## CsHO (Cmc21), +3% biaxial strain in the (001) plane
MACE-MPA-0 (machine-learned potential) results
lowest optical phonon at the zone centre (negative if imaginary): 45.69 cm⁻¹

## Fe₂MnPt₃ (C2/m, #12)
DFT-PBEsol results
remark: not the ground state
lowest optical phonon at the zone centre (negative if imaginary): 86.44 cm⁻¹

## ruthenium monoboride (P-6m2, #187), (10-10) plane strained biaxially by -1%
DFT-HSE06 results
lowest optical phonon at the zone centre (negative if imaginary): 558.6 cm⁻¹

## AlGaIn₂N₃Sb (Cm, #8), lattice fixed to that of In₂AlGaN₃As
PET-MAD-S 1.6 (machine-learned potential) results
lowest optical phonon at the zone centre (negative if imaginary): 53.17 cm⁻¹